We ran PBEsol on rescaled r2SCAN geometries on a suspended (11-20)-oriented film, 1.17 nm in thickness, of hexagonal TaN (tantalum nitride) [P-6m2, no. 187] (8 monolayers) (remark: this method missed its lab check on elements' work functions) and found that its Φ is 4.45 eV.
When a freestanding NW (wire axis ∥ [111], D = 0.44 nm) of cubic RuAl (ruthenium aluminide) [Pm-3m, no. 221] (6 atoms per unit cell, composition Al3Ru3) is calculated with r2SCAN (remark: this method missed its lab check on elements' work functions; magnetic here, unlike the bulk, perhaps spuriously), the Φ is 4.67 eV.
When a suspended (101)-oriented film, 0.75 nm in thickness, of tetragonal Mo2N (dimolybdenum nitride) [I4_1/amd, no. 141] (12-atomic-layer slab with two Mo-terminated surfaces, each cleaved 0.94 Å above the underlying mixed Mo–N layer) is calculated with RPBE on rescaled r2SCAN geometries (remark: this method missed its lab check on elements' work functions), the Φ is 3.87 eV.
When C6H6-covered Mo(110) (cell cross-section 1.75 nm^2) is calculated with rev-vdW-DF2, the work function for an areal density of 2.3 adsorbates per nm² is 3.60 eV, the q_Bader per adsorbate (average, 2.3 nm⁻²) is -1.04 e, the work function for an areal density of 2.9 adsorbates per nm² is 3.51 eV and the q_Bader per adsorbate (average, 2.9 nm⁻²) is -1.08 e.
When an adlayer of SiH3 on Si-terminated Mo5Si3(110) (1.01 nm² cell) is calculated with rev-vdW-DF2, the work function for an areal density of 5.0 adsorbates per nm² is 4.77 eV, the q_Bader per adsorbate (average, 5.0 nm⁻²) is -0.09 e, the work function for an areal density of 6.0 adsorbates per nm² is 4.76 eV, the q_Bader per adsorbate (average, 6.0 nm⁻²) is -0.06 e, the work function for an areal density of 7.0 adsorbates per nm² is 4.66 eV and the q_Bader per adsorbate (average, 7.0 nm⁻²) is -0.05 e.
When C6H6-covered Ru(10-15) (cell cross-section 1.35 nm^2) is calculated with rev-vdW-DF2, the work function for an areal density of 0.7 adsorbates per nm² is 4.38 eV, the q_Bader per adsorbate (average, 0.7 nm⁻²) is -0.32 e, the work function for an areal density of 1.5 adsorbates per nm² is 3.98 eV, the q_Bader per adsorbate (average, 1.5 nm⁻²) is -0.39 e, the work function for an areal density of 2.2 adsorbates per nm² is 3.72 eV and the q_Bader per adsorbate (average, 2.2 nm⁻²) is -0.50 e.
We ran RPBE on rescaled r2SCAN geometries on a freestanding NW (wire axis ∥ [110], D = 0.73 nm) of cubic Au (gold) [Fm-3m, no. 225] (7 atoms in one repeat length) (remark: this method missed its lab check on elements' work functions) and found that its Φ is 4.88 eV.
When a full inhibitor layer of 1-hexyne (bound by BuCCH → C6H9* + ½ H2) on bare TiN(100) slab (1.78 nm² supercell, coverage of 5.6 molecules/nm²) is calculated with r2SCAN+rVV10 (remark: its electronic state is in doubt; the full layer is unfavourable at 200 °C and 100 Pa), the electron work function is 3.55 eV.
When initially bare Ir(111), after adsorbing 11.8 Br per nm² (0.76 nm² cell) is calculated with RPBE//r2SCAN+rVV10 (remark: a rebuilt layer, which a real surface needn't reach; r2SCAN+rVV10 missed its lab check on level shifts), the WF is 6.02 eV and the change in surface work function compared with the surface before modification is 0.66 eV.
We ran RPBE on rescaled r2SCAN geometries on a freestanding NW (wire axis ∥ [001], D = 0.45 nm) of tetragonal TiAl (titanium aluminide) [P4/mmm, no. 123] (indices of the four-atom cell, 4 atoms per repeat, as Al2Ti2) (remark: this method missed its lab check on elements' work functions) and found that its Φ is 3.33 eV.
When initially bare Al(111), after adsorbing 1.2 O per nm² (0.83 nm² cell) is calculated with rev-vdW-DF2//r2SCAN+rVV10 (remark: r2SCAN+rVV10 missed its lab check on level shifts), the WF is 4.21 eV and the change in surface work function compared with the surface before modification is -0.03 eV.
When a suspended (111)-oriented film, 0.46 nm in thickness, of cubic AlMo3 [Pm-3n, no. 223] (7-layer slab, Al-terminated on both sides) is calculated with RPBE on rescaled r2SCAN geometries (remark: this method missed its lab check on elements' work functions), the Φ is 3.88 eV.